First-principles data

Calculations on ilmenite ZnSnO3 with HSE06 (on a learned potential's structures, which DFT didn't relax again where its forces were small, with any size correction from that potential's own relaxations, and in HSE06's lattice) (remark: here with no correction for the supercell's size) yield an E_m(V_O) along the lowest-barrier path (HSE06) of 0.99 eV.
With a search for hops corrected in HSE06 (with a learned potential, which alone relaxed some or all structures), we obtain for tetragonal Sr4CuFe3O12 in P4/mmm, no. 123 (ion: O, by: vacancy, directions: 1) (remark: here with no correction for the supercell's size) an E_m(V_O) along the lowest-barrier path (HSE06) of 0.74 eV.
With HSE06 (on a learned potential's structures, which DFT didn't relax again where its forces were small, with any size correction from that potential's own relaxations, and in HSE06's lattice), we obtain for orthorhombic Bi2O2S in Pnnm, no. 58 an E_m(V_O) along the lowest-barrier path (HSE06) of 0.42 eV.
Calculations on orthorhombic Sr3Fe2O5 in Immm, no. 71 (ion: O, by: vacancy, directions: 1) with a search for hops corrected in HSE06 (with a learned potential, which alone relaxed some or all structures) (remark: here with no correction for the supercell's size) yield an E_m(V_O) along the lowest-barrier path (HSE06) of 0.78 eV.
With a search for hops corrected in HSE06 (with a learned potential, which alone relaxed some or all structures), we obtain for rhombohedral MgMnO3 in R-3, no. 148 an E_m(V_O) along the lowest-barrier path (HSE06) of 1.37 eV.
Calculations on cubic Dy2O3 in Ia-3, no. 206 with a search for hops corrected in HSE06 (with a learned potential, which alone relaxed some or all structures) (remark: here with no correction for the supercell's size) yield an E_m(V_O) along the lowest-barrier path (HSE06) of 1.00 eV.
Calculations on trigonal Mg2VO3 in P-3m1, no. 164 with HSE06 (on a learned potential's structures, which DFT didn't relax again where its forces were small, with any size correction from that potential's own relaxations, and in HSE06's lattice) yield an E_m(V_O) along the lowest-barrier path (HSE06) of 3.46 eV.
Calculations on anatase TiO2 (ion: O, by: vacancy, directions: 1) with a search for hops corrected in HSE06 (with a learned potential, which alone relaxed some or all structures) yield an E_m(V_O) along the lowest-barrier path (HSE06) of 0.02 eV.